r2SCAN+rVV10 predicts that a wurtzite ZnO (0001) slab model (space group P63mc, 10 cation layers, no substrate) (2×2 cell, with 1 × (O²⁻ added on the positive face and O²⁻ taken off on the negative face) per 36 Å² cell) (remark: not checked against measurements; the relaxation didn't fully converge) has an out-of-plane distance between metal-ion layers 1 and 2, numbered from the positively poled face of 2.604 angstrom, an out-of-plane distance between metal-ion layers 2 and 3, numbered from the positively poled face of 2.598 angstrom, an out-of-plane distance between metal-ion layers 3 and 4, numbered from the positively poled face of 2.606 angstrom, an out-of-plane distance between metal-ion layers 4 and 5, numbered from the positively poled face of 2.605 angstrom, an out-of-plane distance between metal-ion layers 5 and 6, numbered from the positively poled face of 2.604 angstrom and an out-of-plane distance between metal-ion layers 6 and 7, numbered from the positively poled face of 2.606 angstrom.